Computed values

Crystal  Symmetry  Functional  Result
AuPdLaSi$_{2}$  I$\bar{4}$m2  DFT (r2SCAN)  imaginary part of the interband dielectric function at 0.5 eV 16; imaginary part of the interband dielectric function at 0.75 eV 24; imaginary part of the interband dielectric function at 1 eV 24; imaginary part of the interband dielectric function at 1.25 eV 17; imaginary part of the interband dielectric function at 1.5 eV 14; imaginary part of the interband dielectric function at 2 eV 14
Pd$_{9}$LaSr$_{2}$  P6$_{3}$/mmc  DFT (r2SCAN)  La 5d electron count per atom (filled states) 1.8; occupied La 5d band centre relative to E$_{F}$ -2.67 eV; La 4f electron count per atom (filled states) 0.2; occupied La 4f band centre relative to E$_{F}$ -2.02 eV; Pd 4d electron count per atom (filled states) 9.4; occupied Pd 4d band centre relative to E$_{F}$ -2.54 eV
CuAu14Al  Amm2  DFT (r2SCAN)  formation energy -0.05 eV per atom
RhNiCuS$_{4}$  Imma  DFT (r2SCAN)  K/μ 2.52; longitudinal sound velocity v$_{L}$ 5.85 km s⁻¹; speed of sound (transverse waves) 2.98 km s⁻¹; v$_{m}$ 3.34 km s⁻¹; Debye temperature 393 K; minimum lattice thermal conductivity 1.0 W m⁻¹ K⁻¹
MoCuBa$_{2}$O$_{6}$  I4/mmm  r²SCAN+U  principal component of the electric field gradient at the barium site -0.141 ×10²¹ V/m²; η$_{Q}$(Ba) 0.02; magnitude of the Ba quadrupole coupling constant 0.805 MHz; highest ν$_{NQR}$(Ba) 0.403 MHz; principal component of the electric field gradient at the copper site -18.9 ×10²¹ V/m²; η$_{Q}$(Cu) 0.00
Au$_{5}$La  F$\bar{4}$3m  DFT (r2SCAN)  mean Bader basin volume V$_{Bader}$ of La 20.0 Å3; mean Bader basin volume V$_{Bader}$ of Au 20.5 Å3
Ac$_{3}$GeSe$_{2}$  Immm  r²SCAN+rVV10  N(E$_{F}$) with SOC 0.31 per eV per atom
CaCoNpO₆  P3̄1c  r²SCAN+U  electron mass m* in the basal (ab) plane 34 m₀
NaCaPuF6  P3  r²SCAN+U  minimum sodium–fluorine bond distance d$_{min}$ 2.31 Å; minimum calcium–fluorine bond distance d$_{min}$ 2.36 Å; minimum plutonium–fluorine bond distance d$_{min}$ 2.38 Å
Y$_{2}$LiKO$_{4}$  Cmcm  DFT (r2SCAN)  m$_{e}$* (DOS) 0.94 m₀; effective density of states at the conduction band edge at 300 K 2.3e+19 per cm³; spacing of the two lowest CBs 0.10 eV; effective hole mass 3.6 m₀; m$_{dh}$* 6.9 m₀; effective valence band density of states (300 K) 4.6e+20 per cm³
In$_{3}$Rh$_{2}$NiZr$_{2}$Hf  Amm2  DFT (r2SCAN)  mean Bader basin volume V$_{Bader}$ of Hf 14.6 Å3; mean Bader basin volume V$_{Bader}$ of Zr 14.6 Å3; mean Bader basin volume V$_{Bader}$ of Ni 15.6 Å3; mean Bader basin volume V$_{Bader}$ of Rh 22.8 Å3; mean Bader basin volume V$_{Bader}$ of In 19.8 Å3
V$_{2}$NbB$_{4}$  Immm  DFT (r2SCAN)  average QTAIM charge of Nb 1.45 e; average QTAIM charge of V 1.11 e; average QTAIM charge of B -0.92 e